DFT results

Task: estimate the DFT (r2SCAN) result for CaZrV₂O₈ (space group I4̄m2, no. 119).
Answer: total (electronic + ionic) dielectric constant 15.5

Task: estimate the DFT (r2SCAN) result for NpCoPt (space group Imma, no. 74).
Answer: magnetization M 0.97 μB/atom

Q: What does DFT (r2SCAN) give for the (111) surface of Ti2GeSi3 (space group C2221)?
A: The surface energy per unit area is 1.67 J m⁻².

Q: What does DFT (r2SCAN) give for Fe₅₃Ni (space group R32, no. 155)?
A: The ρ_calc is 7.61 g/cm³, the energy relative to competing phases is 144 meV/atom, the cohesive energy is 4.53 eV atom⁻¹ and the D(EF) is 0.50 per eV per atom.

Q: What does DFT (r2SCAN) give for thiospinel CoRh2S4 (space group Fd-3m)?
A: The ρ_calc is 5.51 g/cm³, the energy relative to competing phases is -18 meV/atom and the cohesive energy is 4.53 eV atom⁻¹.

Task: estimate the DFT (r2SCAN) result for a neutral vacancy on the iron sublattice (V_Fe) in Fe₅Pt₆Al (space group Cmmm, no. 65) (at the Fe-rich extreme).
Answer: E_f 0.87 eV

Task: estimate the DFT (r2SCAN) result for Ba₇MgRu₁₆O₄₈ (space group P31m, no. 157).
Answer: K0 82 GPa

Task: estimate the DFT (r2SCAN) result for Ag₁₆Mg₇CdO₃₂ (space group I4̄, no. 82).
Answer: magnetization M 0.00 μB/atom

Q: What does r²SCAN+rVV10 give for the (110) surface plane of HgZn₃S₄ (space group Pmn2₁, no. 31)?
A: The surface energy per unit area is 0.54 J m⁻².

Q: What does RPBE give for NbW (space group Cmmm, no. 65)?
A: The E_ads(H) from RPBE is -0.85 eV.

Task: estimate the DFT (r2SCAN) result for MnRu3 (space group P63/mmc).
Answer: theoretical E_gap 0.00 eV

Task: estimate the DFT (r2SCAN) result for TiW7 (space group Im-3m).
Answer: K0 295 GPa

Task: estimate the r²SCANh result for ScInO₃ (space group R3̄, no. 148).
Answer: volume 12.1 Å³ per atom

Task: estimate the DFT (r2SCAN) result for Ba₂NdBiO₆ (space group C2/m, no. 12).
Answer: volume 16.7 Å³ per atom

Q: What does DFT (r2SCAN) give for W₂NiB₂ (space group Immm, no. 71)?
A: The E_form is -0.46 eV atom⁻¹.

Q: What does DFT (r2SCAN) give for the (201) surface of SrCaGe (space group P4/nmm)?
A: The surface energy per unit area is 0.58 J m⁻².